BaSrAl6Si2 (P4/mmm) by a learned potential, on a structure that the potential relaxed and DFT didn't => volume after relaxation with a machine-learning interatomic potential instead of DFT 21.84 Å^3/atom, ΔEf with both energy and relaxation from an ML potential instead of DFT -0.268 eV/atom, ΔE_MLIP vs. competing phases (MLIP-relaxed, not DFT-relaxed) 56 meV/atom
Ru5ZnAl7 (P-1), (114) surface by r²SCAN => E_vac − EF 4.77 eV
Li3SrAlO4 (P-1) by r²SCAN => modulus of rigidity (G) 56 GPa, Young's modulus E 140 GPa
K3HI2 (Pnma) by HSE => calculated energy band gap 4.11 eV
Ta35WN18 (P1) by r²SCAN => modulus of rigidity (G) 142 GPa, Young's modulus E 367 GPa
Y2ZnSe4 spinel by r²SCAN => formation enthalpy -1.76 eV/atom
LaPd2Sb2 (103) (P4/nmm) by r²SCAN => E_vac − EF 4.13 eV
PdAl3F12 (-111) (P-1) by r²SCAN => E_surf 0.89 J/m^2
Tl2CuVSe4 (021) (Fddd) by r2SCAN+rVV10 => E_surf 0.28 J/m^2
mohite (Cu2SnS3) by r²SCAN => modulus of rigidity (G) 29 GPa, Young's modulus E 78 GPa
CaNiGa3 (112) (I4mm), spin polarization neglected by r²SCAN => E_surf 1.01 J/m^2
BaLaHfTaO4N2 (Cmc21) by r2SCAN+rVV10 => modulus of rigidity (G) 67 GPa, Young's modulus E 174 GPa
Hf4HgCd2TlN2 (C2/m) by DFT-LDA => calculated energy band gap 0.00 eV
PdTi8Sn15O48 (Cmm2) by HSE => calculated energy band gap 3.19 eV
BaAu5 (P6/mmm), compare: mixture by RPBE against the same mixture relaxed again => RPBE energy relative to the mixture of competing phases -36 meV/atom
Y4Se5 (I4/m) by r²SCAN => formation enthalpy -2.15 eV/atom
Mg3ZnO4 (R-3m) by HSE => formation enthalpy -2.45 eV/atom
Ag2CdSnSe4 (I-4) by HSE => calculated energy band gap 0.88 eV
Cs4HfSeS3 (P-43n) by r2SCAN+rVV10 => net magnetic moment μ 0.00 Bohr magnetons per atom
RbBaZrNbO6 (P42/mmc) by a fit to the RPA's screening (on r2SCAN's bands) => range-separation parameter 1.40 Å⁻¹
Al5Ta24Se49 (Pm) by r2SCAN+D4 => cell volume per atom 21.6 Å^3/atom
Lu2PtGe6 (221) (C2/m) by r²SCAN => E_surf 1.05 J/m^2
Au2Sc3Ta2N4 (P-3m1) by a learned potential, on a structure that the potential relaxed and DFT didn't => volume after relaxation with a machine-learning interatomic potential instead of DFT 12.72 Å^3/atom, ΔEf with both energy and relaxation from an ML potential instead of DFT -1.386 eV/atom, ΔE_MLIP vs. competing phases (MLIP-relaxed, not DFT-relaxed) 160 meV/atom
Li2O (P4/nmm) by HSE => calculated direct band gap 6.95 eV
Zr2CrAl3 (12-32) (R-3m) by r²SCAN => E_surf 1.89 J/m^2
LaCo9Si4 (I4/mcm) by r²SCAN => theoretical density 7.49 g/cm3, E_compound − E_competing phases -15 meV/atom, energy of cohesion 5.04 eV/atom, density of states at the Fermi level 0.39 per eV per atom
V3Cr3C (110) (Fd-3m), spin polarization neglected by r²SCAN => E_surf 3.35 J/m^2
Mg (Pm-3n) by r2SCAN+rVV10 => net magnetic moment μ 0.00 Bohr magnetons per atom
Be2SnGeP4 (I-4) by r²SCAN => theoretical density 3.70 g/cm3, E_compound − E_competing phases 15 meV/atom, energy of cohesion 3.84 eV/atom
Pd2MnIn (Fm-3m), (110) surface, slab: large by RPBE => H adsorption energy (RPBE) -0.21 eV, ΔE_ads(CO) at the RPBE level -0.69 eV, H adsorption energy minus CO adsorption energy (RPBE) 0.49 eV
TlGa15As16 (I-43m) by r²SCAN => net magnetic moment μ 0.00 Bohr magnetons per atom
AgO (I41/a) by r²SCAN => formation enthalpy -0.16 eV/atom; vs experimental value: Ag2O2 (P21/c): formation enthalpy = -5.8 kcal/mol (298 K)